W(110) (clean surface), reaction HfCp(NMe2)3 → C11H22HfN3* + H* (by C-H scission; HfCp(NMe2)3 = (cyclopentadienyl)tris(dimethylamido)hafnium) at a full inhibitor layer of methanethiol (bound by MeSH → CH3S* + ½ H2; 8.1 per nm²), A = 1.48 nm², P = 10 Pa / transition-state theory on r²SCAN+rVV10 (remark: not checked against measurements; a product has no bond to the surface, and might desorb; with estimated vibrations) / lg(k_rev/s⁻¹), T = 250 °C: -2.4
Cu(111) (clean surface), reaction Hf(OiPr)4 → Hf(OiPr)3* + OiPr* (Hf(OiPr)4 = tetraisopropoxohafnium) at a full inhibitor layer of acetylacetone (enol) (bound by Hacac → C5H7O2* + ½ H2; 2.7 per nm²), less one molecule per cell,, A = 1.48 nm², P = 10 Pa / transition-state theory on optB88-vdW//r²SCAN+rVV10 (remark: not checked against measurements; a product has no bond to the surface, and might desorb; from a constrained structure, not a true saddle; the inhibitors move aside, over an unknown barrier; with estimated vibrations) / lg(k_rev/s⁻¹), T = 250 °C: -3.4
Mo(110) (clean surface), reaction Si(OH)(OtBu)3 → Si(OH)(OtBu)2* + OtBu* (Si(OH)(OtBu)3 = tris(tert-butoxy)(hydroxy)silane), A = 1.12 nm², P = 10 Pa / transition-state theory on r²SCAN+rVV10 (remark: this method missed its lab check on sticking probabilities; crowded by its periodic images; with estimated vibrations) / lg(k_rev/s⁻¹), T = 250 °C: -2.4 / lg of the reactive collision probability at the surface at 250 °C: 0.0
amorphous SiO₂ with a surface F density of 4.1 nm⁻², reaction RuO4 → RuO4* (with its Ru=O added across a bond of the surface's Si, which opens), A = 1.45 nm², P = 10 Pa / transition-state theory on optB88-vdW//r²SCAN+rVV10 (remark: r2SCAN+rVV10 missed its lab check on sticking probabilities; a higher saddle may lie on the way; an unconfirmed saddle; one patch of a glass that a learned potential made; the product is barely a minimum; the slab has a lower form; with estimated vibrations) / lg(k_rev/s⁻¹), T = 250 °C: 12.6